First-principles data

MACE-MPA-0 (machine-learned potential) run on AuInCr₄Te₈ (#216) (remark: without LO-TO splitting) finished: highest zone-center phonon = 241 cm-1
DFT (PBE) run on MgZnO₂ (#156), under uniaxial strain of +1.6% in the [0001] direction finished: static dielectric constant = 7.9
DFT (PBEsol) run on cuprite-type silver oxide, ε_biax = -1% in the (001) plane finished: calculated band gap = 0.00 eV [measured: unstrained Ag2O (Pn-3m): band gap = 1.2 eV (approximate value)]
GLLB-SC run on SnZnSe2 (R3m) (remark: doubtful) finished: electron effective mass = 0.18 m_e